Simulation summary

crystal & space group & case & functional & result \\
\hline
Ba2HfZrO6 & P4/mmm & - & PBEsol & unit-cell edge length a 4.172 Å; unit-cell edge length c 8.346 Å; crystallographic density D$_x$ 7.319 g/cm³; mean nearest-neighbour (NN) spacing 2.253 Å \\
EuHfKO$_6$W & F-43m & - & PBEsol & unit-cell edge length a 8.022 Å; crystallographic density D$_x$ 8.355 g/cm³; mean nearest-neighbour (NN) spacing 2.137 Å; minimum distance from Hf to its nearest neighbors 2.063 Å; maximum first-shell bond length around hafnium 2.063 Å \\
Ba₂LiRbCl₆ & P4/mmm & at a pressure of 3 GPa & PBE & unit-cell edge length a 5.758 Å; unit-cell edge length c 11.54 Å; crystallographic density D$_x$ 2.517 g/cm³; mean nearest-neighbour (NN) spacing 3.106 Å; ⟨d$_{NN}$⟩ (Ba site, 6-fold coordination) 2.883 Å \\
ordered PtSe$_{1.5}$Te$_{0.5}$ & P3m1 & - & rev-vdW-DF2 & unit-cell edge length a 3.665 Å; unit-cell edge length c 11.37 Å; crystallographic density D$_x$ 9.475 g/cm³; mean nearest-neighbour (NN) spacing 2.611 Å; minimum distance from Te to its nearest neighbors 2.699 Å; maximum first-shell bond length around tellurium 2.699 Å \\